Calculations on gaseous BaMe (name: methylbarium) with ωB97M-V//ωB97X-D3(BJ) yield a barium 6s content of the orbital vacated by vertical electron removal of 88 %, a residual weight of the vertically ionized orbital after projecting out the occupied free-atom shells of 9 % and a r.m.s. radius of the orbital that loses an electron on vertical ionisation of 2.8 angstrom.

Calculations on a Ga dangling bond (backed by two As and one O) near the interface of Al2O3 on Ga-terminated GaAs(001) (0.5 Å into the GaAs from interface 2, the lower cation-terminated (001) face of GaAs against Al2O3, total charge 0, reaction: Ga• + HF → Ga-F + H) with r²SCAN (remark: one path at one site in one model; the released atom ends up bonded, not free; not checked against measurements) yield a formation energy of the initial state from the neutral dangling bond and gas-phase HF of 0.00 eV, a saddle-point energy relative to the neutral dangling bond and HF at infinite separation of 0.12 eV and a reaction energy at infinite separation of reactants and products of 0.36 eV.

Calculations on Fe_C in diamond (carbon) (net spin 1 μB at charge +1 and 0 μB at charge 0) with HSE (remark: such values missed their lab check) yield a relaxation energy in charge state +1, from the equilibrium geometry of charge state 0 of 0.06 eV, a Huang–Rhys factor in charge state +1, starting from the geometry of charge state 0 of 0.53, a ħω_eff, charge state q = +1, along the +1/0 configuration coordinate of 119 meV, a relaxation energy in charge state 0, from the equilibrium geometry of charge state +1 of 0.07 eV, a Huang–Rhys factor in charge state 0, starting from the geometry of charge state +1 of 0.54 and a ħω_eff, charge state q = 0, along the +1/0 configuration coordinate of 123 meV.

With r²SCAN+rVV10, we obtain for a shorted capacitor of tetragonal (P4mm) BaTiO3 (001) between SrO-ended SrRuO3(001) electrodes (17 cation planes thick, ending in TiO2, cubic perovskite SrRuO3 strained to fit the film, abrupt single-domain model, with Al in place of all the outermost cations at its top interface, polarized toward the top interface, planes counted from the interface that the polarization points away from) (remark: not checked against measurements) an out-of-plane component of the cation–anion relative polar displacement for cation layer 13 of 0.14 angstrom, an out-of-plane component of the cation–anion relative polar displacement for cation layer 14 of 0.12 angstrom, an out-of-plane component of the cation–anion relative polar displacement for cation layer 15 of 0.15 angstrom, an out-of-plane component of the cation–anion relative polar displacement for cation layer 16 of 0.11 angstrom and an out-of-plane component of the cation–anion relative polar displacement for cation layer 17 of -0.07 angstrom.

Calculations on the transition state of the gas-phase reaction Si(CH3)3(OCH3) + cyclo[NHSiH2NHSiH2] → Si(CH3)3(cyclo[NSiH2NHSiH2]) + CH3OH (singlet path; second reactant: a molecular model of a silazane ring of two Si; surface modeled: silicon nitride) with ωB97X-D3(BJ) yield a Si···O separation in the bond undergoing cleavage of 2.06 angstrom, a Mayer bond order of the breaking Si–O bond of 0.54, a H···N separation in the bond undergoing cleavage of 1.16 angstrom, a Mayer bond order of the breaking H–N bond of 0.56, a length of the forming Si–N bond of 1.90 angstrom and a forming-bond Si-N Mayer BO of 0.73.

With transition-state theory on r²SCAN+rVV10 (no better than guessing on published processes), we obtain for the initial uptake of Hf(NO3)4 after the inhibitor acetylacetone (enol) (100 Pa; a layer with a one-molecule gap in each cell wherever it stays) on clean Cu(111) vs. amorphous SiO2 with 4.1 OH/nm² (precursor at 10 Pa) (remark: this method missed its lab check on sticking probabilities; first steps on ideal surfaces, not a film's selectivity; one patch of a glass that a learned potential made; the slab has a lower form; this approach missed its lab check on selectivity; uptake on Cu(111) may be too high) a log10 of the Cu(111)/SiO2 uptake rate ratio at 250 °C of 2.6 and a log10 of the Cu(111)/SiO2 uptake rate ratio at 350 °C of 3.2.

Calculations on CHOH adsorbed on Si-terminated ZrSi2(021) (axes c < a < b) with r²SCAN+rVV10//rev-vdW-DF2 (remark: the same calculation in rev-vdW-DF2 missed its lab check) yield a formation energy (gas-phase references: CH4, H2O, H2) of 1.40 eV.

Calculations on a surface Co atom (bonded to 6 Si, and to S of the adsorbate; level with the adsorbate-free surface's top heavy atom) beside reacted SF6 (split into F3S (on Co) and 3 × F (on Si)) on clean CoSi2(111) with the surface stacking sequence Si/Co/Si (coverage 0.91 per nm²) with RPBE ΔSCF on r²SCAN+rVV10 geometries (remark: its lab check passed, but had no case like this; other products may be lower) yield a Co 2p3/2 binding energy shift relative to the substrate peak of 0.79 eV.

With LAK ΔSCF on r²SCAN geometries, we obtain for an O atom (bonded to 1 Si at 1.61 Å and 1 Ta at 2.02 Å with an angle of 132°; 2.1 Å into the amorphous SiO2 from the electrode's outer plane) in a stack of TaN(001)/amorphous SiO2/TaN(001) with an excess of 4.0 O atoms nm⁻² (remark: atoms' shifts narrowly missed their lab check; one small model of the interface; the oxide's binding energies are probably too high) an O 1s core-electron binding energy (CEBE) from the Fermi level, with one-line calibration to experiment of 531.04 eV.

Calculations on a Zn atom (bonded to 5 O; 2.76 Å from the defect) at interstitial H (charge +1; as a hydroxyl; nearest metals Zn at 2.2 Å, Zn at 2.3 Å, In at 2.4 Å, Zn at 2.8 Å and In at 2.9 Å) in amorphous In-Zn oxide (In:Zn = 1:1) with r²SCAN (remark: not checked against measurements; a learned potential made the glass; without the cell's charged background, about 0.2 eV higher per unit of positive charge; with the core hole its sign may differ) yield an initial-state Zn 1s core-level binding energy shift relative to the Zn average in the defect-free film of -0.50 eV and a ΔEB(Zn 1s, initial state) with respect to the same site in the defect-free cell of 0.15 eV.

With RPBE ΔSCF on r²SCAN+rVV10 geometries, we obtain for a surface Ru atom (bonded to 9 Ru, and to I of the adsorbate; 1.2 Å below the adsorbate-free surface's top heavy atom) beside intact adsorbed SiH2I2 on Ru(0001), with a quarter layer of O in hcp hollows (2×2) (coverage 0.99 per nm²) (remark: its lab check passed, but had no case like this; at best metastable, as a reacted form is lower) a Ru 3d5/2 core-level binding energy (CLBE, Fermi-level reference, aligned to one measured peak) of 279.63 eV and a Ru 3d5/2 binding energy shift relative to the substrate peak of -0.37 eV.

With RPBE//rev-vdW-DF2, we obtain for the reaction CuI* + Al* → AlI* + Cu* on Al-terminated θ-CuAl2(001) (remark: the saddle is only one stage's, and another may be higher; a lower minimum lies just before the saddle; DFT didn't follow the whole path; the top lies below the separated reactants or products) an energy barrier measured from the isolated adsorbed reactants of 0.20 eV.

Calculations on the bond-breaking step that turns adsorbed CH3CHCH into adsorbed CH2CHCH plus hydrogen adatom on Al/Ni-terminated NiAl(110) with optB88-vdW//rev-vdW-DF2 (remark: the same calculation in rev-vdW-DF2 missed its lab check) yield a barrier height from the adsorbed reactant to the transition state of 1.36 eV.

With r²SCAN, we obtain for an N vacancy in a stack of amorphous ZrO2 sandwiched between TiN(001) electrodes (in the electrode's outer plane at interface 1, at a site bonded to 5 Ti, 8.6×10¹³ per cm²) (remark: one site in one model; the oxide holds a little charge at the Fermi level; only its sign was checked against measurements) an electron Schottky barrier shift (positive if the effective work function rises) of -0.03 eV.

Calculations on near-interfacial H_i defect in an a-SiO2/a-InGaZnO4 stack (5.3 Å into the amorphous InGaZnO4 from interface 1, bonded to 1 O at charge +1, bonded to 1 Ga at charge -1) with HSE (remark: one site in one model; shallow levels aren't counted) yield a stable charge state across the a-InGaZnO4 band gap of 1 e.

Calculations on an O atom (bonded to 2 Al at 1.75 to 1.83 Å and 1 Mo at 2.17 Å; bonded to the added Mo; 3.7 Å into the amorphous Al2O3 from the electrode's outer plane) at Mo on Al's site (1.9 Å into the amorphous Al2O3 from the electrode's outer plane) in a stack of Mo(110)/a-Al2O3/Mo(110) (+6.2 O/nm²) with r²SCAN ΔSCF (remark: atoms' shifts narrowly missed their lab check; one small model of the interface; the stack has a lower, rebuilt form; includes a wider rearrangement of the stack; the shift's zero is unsure by a few tenths of an eV) yield an O 1s binding energy shift with respect to the average in defect-free amorphous Al2O3 at 3–5.5 Å from the metal of -1.30 eV.